{"formula": "Al4GaN3O3", "sg": "Pmm2", "xc": "DFT-r2SCAN", "mass per unit volume [g cm⁻³]": 3.511, "average nearest-neighbor distance [Å]": 1.796, "lattice constant a [Å]": 3.076, "length of lattice vector b [Å]": 9.346, "cell length c [Å]": 4.404, "Al–neighbour distance averaged over the 4 closest atoms [Å]": 1.831}
{"formula": "PdPtSn2S8", "sg": "P-1", "xc": "r2SCAN+D3(BJ)", "mass per unit volume [g cm⁻³]": 5.320, "average nearest-neighbor distance [Å]": 2.421, "lattice constant a [Å]": 5.935, "length of lattice vector b [Å]": 7.173, "cell length c [Å]": 7.173, "Pd–neighbour distance averaged over the 6 closest atoms [Å]": 2.407}
{"formula": "Ti2TaCu", "sg": "P4/mmm", "xc": "DFT-PBEsol", "mass per unit volume [g cm⁻³]": 9.123, "average nearest-neighbor distance [Å]": 2.705, "lattice constant a [Å]": 3.156, "cell length c [Å]": 6.217, "⟨dNN⟩ (Cu site, 14-fold coordination) [Å]": 2.883}
{"formula": "Pt5ZnSe", "sg": "P4/mmm", "xc": "DFT-r2SCAN", "mass per unit volume [g cm⁻³]": 16.56, "average nearest-neighbor distance [Å]": 2.650, "lattice constant a [Å]": 3.921, "cell length c [Å]": 7.306, "mean first-shell distance ⟨R⟩ for the Pt site [Å]": 2.738}
{"formula": "Ca2VN3", "sg": "C2/c", "xc": "DFT-HSE06", "mass per unit volume [g cm⁻³]": 3.385, "average nearest-neighbor distance [Å]": 1.970, "lattice constant a [Å]": 10.21, "length of lattice vector b [Å]": 6.568, "cell length c [Å]": 5.764, "conventional unit cell angle β [degrees]": 118.5}
{"formula": "ZnSnAsSb", "sg": "I2_12_12_1", "xc": "DFT-r2SCAN", "mass per unit volume [g cm⁻³]": 5.575, "average nearest-neighbor distance [Å]": 2.570, "lattice constant a [Å]": 6.081, "length of lattice vector b [Å]": 6.094, "cell length c [Å]": 12.24, "⟨dNN⟩ (Zn site, 4-fold coordination) [Å]": 2.560}
{"formula": "CoAl", "sg": "P213", "xc": "DFT-r2SCAN", "mass per unit volume [g cm⁻³]": 6.066, "average nearest-neighbor distance [Å]": 2.356, "lattice constant a [Å]": 4.548, "⟨dNN⟩ (Co site, 7-fold coordination) [Å]": 2.438, "lab value": "CoAl (cubic, Pm-3m): density 6.04 g/cm³ (theoretical density)"}
{"formula": "CsAuTe2Se", "sg": "C2/c", "xc": "DFT-r2SCAN", "mass per unit volume [g cm⁻³]": 5.825, "average nearest-neighbor distance [Å]": 2.820, "lattice constant a [Å]": 6.955, "length of lattice vector b [Å]": 13.63, "cell length c [Å]": 8.283, "conventional unit cell angle β [degrees]": 105.3}
{"formula": "W3TiRh2", "sg": "Fmm2", "xc": "DFT-r2SCAN", "mass per unit volume [g cm⁻³]": 14.21, "average nearest-neighbor distance [Å]": 2.569, "lattice constant a [Å]": 5.054, "length of lattice vector b [Å]": 8.480, "cell length c [Å]": 8.784, "⟨dNN⟩ (Ti site, 5-fold coordination) [Å]": 2.603}
{"formula": "Sr6Te4SSe", "sg": "C2/m", "xc": "DFT-r2SCAN", "mass per unit volume [g cm⁻³]": 4.560, "average nearest-neighbor distance [Å]": 3.190, "lattice constant a [Å]": 8.005, "length of lattice vector b [Å]": 13.88, "cell length c [Å]": 8.004, "conventional unit cell angle β [degrees]": 110.0}
{"formula": "InGa2AlSb2As2", "sg": "Cm", "xc": "DFT-r2SCAN", "mass per unit volume [g cm⁻³]": 5.146, "average nearest-neighbor distance [Å]": 2.533, "lattice constant a [Å]": 14.03, "length of lattice vector b [Å]": 4.262, "cell length c [Å]": 7.388, "conventional unit cell angle β [degrees]": 99.78}
{"formula": "IrCoSi2", "sg": "Pmn2_1", "xc": "DFT-r2SCAN", "mass per unit volume [g cm⁻³]": 9.963, "average nearest-neighbor distance [Å]": 2.313, "lattice constant a [Å]": 3.051, "length of lattice vector b [Å]": 5.421, "cell length c [Å]": 6.195, "⟨dNN⟩ (Co site, 10-fold coordination) [Å]": 2.573}